Simulation summary

Q: What does r2SCAN+rVV10 give for an F atom (bonded to N; one of 3 alike) of gaseous nitrogen trifluoride (NF3) (isolated molecule)?
A: The bond length F-N is 1.38 Å.

Task: estimate the PBEsol at r2SCAN's lattice result for the F_i–Al_Ga pair in hexagonal gallium mononitride (q = +1, point group Cs).
Answer: bond length F-N (at the defect) 1.532 Å and bond length Al-F (at the defect) 1.825 Å

Q: What does r2SCAN+rVV10 give for an F atom (in a molecule with no bond to the surface; bonded to N; one of 2 alike) of intact adsorbed NF3 on amorphous Al2O3 with 7.2 F atoms/nm² (coverage 0.90 × 10¹⁴ cm⁻²) (remark: one small patch, and a learned potential made the glass; the surface is metastable, as it has a lower form; partly dissociated, with a bond stretched by over 18%; at best metastable, as a reacted form is lower)?
A: The bond length F-N is 1.32 Å and the height above the adsorbate-free surface's top heavy atom is 0.8 Å.